crystal & symmetry & method & result \\
\hline
rhombohedral ZnPd4O8 & R-3m & r2SCAN & crystallographic density D_x 6.344 g/cm³; average nearest-neighbour interatomic distance 2.042 Å; length of lattice vector a 6.158 Å; cell length c 14.80 Å; average distance from the Pd site to its 6 nearest neighbors 2.070 Å \\
orthorhombic Ga2Au & Cmce & r2SCAN & crystallographic density D_x 9.923 g/cm³; average nearest-neighbour interatomic distance 2.633 Å; length of lattice vector a 4.553 Å; b-axis length 6.906 Å; cell length c 14.32 Å; average distance from the Ga site to its 4 nearest neighbors 2.672 Å \\